{"compound": "O₂_i molecule in a-In-Ga-Zn-O at an In:Ga:Zn atomic ratio of 2:1:2", "method": "HSE06 (relaxed in HSE06)", "remark": "a learned potential made the glass; not checked against measurements, and a related check on crystals missed", "standard deviation of the (0/-2) charge transition level across sites adjacent to voids [eV]": 0.25, "standard deviation of the (-1/-2) charge transition level across sites adjacent to voids [eV]": 0.39}